First-principles data

formula; case; method; remark; thermodynamic energy threshold E_thr at 0 K [eV]
ion-pair production in the gas phase (e + WSF → WS⁺ + F⁻ + e); -; PBE0-D3(BJ)//ωB97X-D3(BJ); not checked against measurements; 10.21
the gas-phase dissociative ionization e⁻ + GeH3(OMe) → GeH2(OMe)⁺ + H + 2 e⁻; -; CCSD(T)//ωB97X-D3(BJ); not checked against measurements; 10.79
gas-phase dissociative electron attachment e⁻ + GaMe2 → GaMe + CH3⁻; -; PBE0-D3(BJ)//ωB97X-D3(BJ); not checked against measurements; 1.52
gas-phase ion-pair formation e⁻ + Rh(NMe2)2 → Rh(NMe2)⁺ + NMe2⁻ + e⁻; -; ωB97M-V//ωB97X-D3(BJ); "not checked against measurements; a ground state's spin is unsure"; 8.77
the gas-phase dissociative electron attachment e⁻ + InHF → InH + F⁻; -; CCSD(T)//ωB97X-D3(BJ); not checked against measurements; 0.21
gas-phase ion-pair formation e⁻ + MoCp(NH2) → Mo(NH2)⁺ + Cp⁻ + e⁻; -; B2GP-PLYP-D3(BJ)//ωB97X-D3(BJ); not checked against measurements; 9.02
electron-impact ion-pair formation from gas-phase BCl2(NCO) yielding BCl2⁺ and NCO⁻; -; PBE0-D3(BJ)//ωB97X-D3(BJ); not checked against measurements; 9.65
gas-phase ion-pair formation e⁻ + CF3CHFCHF2 → CHF2CHF⁻ (as loosely held pieces) + CF3⁺ + e⁻; parent molecule: 1,1,1,2,3,3-hexafluoropropane; r²SCAN-D4//ωB97X-D3(BJ); not checked against measurements; 11.13